Computed values

With M06-SX, we obtain for Ra2MgCaSe4 (space group P2/m) (on the lattice of Ba2MgCaSe4) a calculated bandgap of 2.60 eV.
Calculations on SnAlAuS4 (space group I-4) with r²SCAN+SOC yield a mean atomic volume of 23.5 A^3/atom.
With GGA-PBEsol, we obtain for Ba2Ca2P2O (space group I4/mmm) a ΔHf of -1.72 eV/atom.
With GGA-PBEsol, we obtain for Cu4Sb (space group I4/m) a bulk modulus K of 130 GPa.